Simulation summary

r²SCAN gives Ag2CuSn (P3m1) (at 6 GPa) (remark: doubtful) a DOS near EF (about ±0.4 eV) of 0.326 states/eV per atom.

GGA-PBEsol gives Co3 Ru1 (P-6m2) (under 20 GPa) a DOS near EF (about ±0.4 eV) of 1.070 states/eV per atom and a max. atomic spin moment ms of 1.506 μB.